| Formula | Space group | Case | Theory | Surface energy γ [J m⁻²] |
|---|---|---|---|---|
| (10-10)-oriented Al5W surface | P6322, No. 182 | top layer a half layer of Al, then WAl3 | r2SCAN meta-GGA | 1.71 |
| (010)-oriented C54 titanium digermanide surface | - | top layer Ge, then Ti | r2SCAN meta-GGA | 1.31 |
| ZrSe3 | Cmcm | (130) surface, ending in Se over Se and ZrSe | r2SCAN+rVV10 | 0.33 |
| (001)-oriented Zn3Ca2Si surface | Fmmm, No. 69 | top layer a half layer of Ca, then 2 Zn | r2SCAN meta-GGA | 1.10 |
| (310)-oriented Ni3Ca2O8 surface | C2/m, No. 12 | top layer O, then O and Ni | r2SCAN+U | 1.44 |
| (10-10)-oriented Ga3Co2 surface | P-3m1, No. 164 | top layer a half layer of Ga, then CoGa | r2SCAN meta-GGA | 1.43 |
| (110)-oriented B32 ZnLi surface | - | top layer ZnLi, then ZnLi | r2SCAN meta-GGA | 0.91 |
| (10-10)-oriented Bi2SnZr6 surface | P-62m, No. 189 | top layer Zr, then Bi | r2SCAN meta-GGA | 1.37 |
| YCo2In | Pmma | (100) surface, ending in half a plane of Co over YCoIn | r2SCAN meta-GGA | 1.46 |
| K2Na2IrO4 | P21/c | (001) surface, ending in half a plane of K over O, Na2O, KIrO, O, O, KIrO, Na2O, O and 2 K | r2SCAN meta-GGA | 0.51 |
| (111)-oriented gadolinium monotelluride surface | Fm-3m, No. 225 | top layer a half layer of Gd, then Te | r2SCAN+rVV10 | 1.12 |
| (0001)-oriented Ti3MnCu2S8 surface | R-3m, No. 166 | top layer a half layer of Mn, then Cu | r2SCAN meta-GGA | 0.58 |
| (100)-oriented GaZr4Si surface | I422, No. 97 | top layer a half layer of GaSi, then 2 Zr | r2SCAN meta-GGA | 2.30 |
| Hf3Al3C5 | P63/mmc | (10-10) surface, ending in Al2C (out of Hf2Al2C3) over AlC2 (out of Hf2Al2C4), 2 Hf (out of Hf2Al2C3), Al2C3 (out of Hf2Al2C3), Hf2AlC2 (out of Hf2Al2C4), Hf2C2 (out of Hf2Al2C3) and Hf2Al2C3 | r2SCAN meta-GGA | 2.35 |
| (0001)-oriented Au2Ba surface | P6/mmm, No. 191 | top layer a half layer of Au, then Ba | r2SCAN meta-GGA | 0.75 |
| stibnite (antimony sulfide) | - | (101) surface plane, top layer S, then S | r2SCAN+rVV10 | 0.29 |
| (001)-oriented SnRuMn2 surface | I-4m2, No. 119 | top layer a half layer of MnSn, then MnRu | r2SCAN meta-GGA | 1.76 |
| (10-10)-oriented rhombohedral chromium(III) selenide surface | - | top layer Cr2Se3, then Cr2Se3 | r2SCAN meta-GGA | 0.87 |
| La2Si3O9 | C2/m | (001) surface, ending in half a plane of O over 2 O and Si | r2SCAN meta-GGA | 1.00 |
| (001)-oriented germanium telluride surface | Pnma, No. 62 | top layer Ge, then 2 Te | r2SCAN+rVV10 | 0.34 |
| LaCuO3 | R-3c | (10-11) surface, ending in half a plane of LaO over O | r2SCAN meta-GGA | 1.54 |
| MnPS3 | C2/m | (001) surface, ending in 3 S over P | r2SCAN+rVV10 | 0.14 |
| (001)-oriented Ni4Y3B4C3 surface | I4/mmm, No. 139 | top layer YC, then B, 2 Ni, B, YC and B | r2SCAN meta-GGA | 1.41 |
| BiMnO(AsO4) | P-1 | (100) surface, ending in BiO over O | r2SCAN+U | 0.48 |
| CoPd | Cmcm | (001) surface, ending in CoPd over CoPd | r2SCAN meta-GGA | 1.84 |
| (011)-oriented TaBa2O3N surface | Cmcm, No. 63 | top layer TaBa2O3N, then TaBa2O3N | r2SCAN meta-GGA | 1.08 |
| BaPdSn | P21/c | (010) surface, ending in BaSn over Pd | r2SCAN meta-GGA | 0.88 |
| (101)-oriented ThCr2Si2-type Co2ScSi2 surface | - | top layer a half layer of Sc, then Co | r2SCAN meta-GGA | 2.51 |
| (0001)-oriented RhSrTeO6 surface | P-31c, No. 163 | top layer a half layer of Sr, then 3 O | r2SCAN meta-GGA | 0.89 |
| (001)-oriented MoSnO2 surface | C2/m, No. 12 | top layer a half layer of Sn, then O | r2SCAN+rVV10 | 0.49 |
| delafossite AgInO2 | R-3m | (01-12) surface, ending in O over AgIn | r2SCAN meta-GGA | 0.78 |
| (110)-oriented Mn3As surface | Cmcm, No. 63 | top layer Mn, then As | r2SCAN meta-GGA | 1.39 |